1. Ba2SrTi3O9 (P-3m1): LAK harmonic average of the effective mass of holes over crystal directions 1.216 m0
2. Si4C3Ge (Amm2), Sn substituting for Ge, 1 in 4: r2SCAN energy of substitution 2.33 eV
3. In₃Ga₉TeSe₂S₉ (No. 157): MACE-MPA-0+D3(BJ) (machine-learned potential) mean atomic volume 24.5 Å3/atom
4. α-WSi₂, Ga_Si, 5.56% Ga doping, -0.5% biaxial strain in the (001) plane: PBEsol lattice parameter a 3.188 Å, c-axis length 7.877 Å, mean dopant-site bond length (CN = 10) 2.632 Å, change in average atomic volume 0.537 %